Crystal & Space group & System & measured & Method & Result \\
\hline
Y₂Ag₂MgSn & P3m1 & - & - & PBE & cell length a 4.755 angstrom; cell parameter along the c axis 7.411 angstrom; mass per unit volume 6.141 g/cm³; mean NN distance 2.907 angstrom \\
Mg₂ZnO₃ & P6̄m2 & -0.5% (0001) biaxial strain & - & mBJ & electron band mass 0.44 m₀ \\
BaTiO3 & Amm2 & +2% biaxial strain in the (001) plane & unstrained BaTiO3 (P4mm): band gap = 3.1 eV (single crystal) & PBE0 & theoretical bandgap 4.27 eV \\
ordered Mg₀.₃₇₅Cd₀.₁₂₅Zn₀.₅O & Pm & uniaxial strain ∥ [001]: +1% & - & SevenNet-l3i5 (machine-learned potential) & volume per atom 12.9 Å^3/atom \\
Ca₂Fe₂ZnSn₆ & Cmcm & - & - & PBE & maximum atom-resolved spin moment 2.460 μ_B \\
WSTe & P3̄m1 & - & - & PBE+D3(BJ) & volume per atom 20.7 Å^3/atom \\
MgLa₃ & Pm3̄m & - & - & PBEsol & density of states N(E) averaged over approximately EF ± 0.2 eV 1.259 states/eV per atom \\
Co₃Pd & C2/m & in the ferromagnetic phase & - & PBEsol & density of states N(E) averaged over approximately EF ± 0.2 eV 0.985 states/eV per atom; average Fermi velocity 3.072 10⁵ m/s; electron spin polarization in an energy window around EF -71.32 %; maximum atom-resolved spin moment 1.781 μ_B \\